Simulation summary

At the r2SCAN+U level, CaVP4O12 (space group C2/c) shows a highest phonon frequency of 1363 cm-1, a highest longitudinal phonon frequency at gamma of 1351 cm-1, a mean phonon frequency of 522 cm-1, a Debye temperature of the mean phonon frequency of 1001 K, a widest phonon gap of 114 cm-1 and a zero point energy of 97.0 meV/atom.

At the r2SCAN+U level, the zinc nickel platinum oxide ZnNiPtO4 (space group Imma) shows a highest phonon frequency of 660 cm-1, a highest longitudinal phonon frequency at gamma of 658 cm-1, a mean phonon frequency of 370 cm-1, a Debye temperature of the mean phonon frequency of 711 K, a widest phonon gap of 0 cm-1 and a zero point energy of 68.9 meV/atom.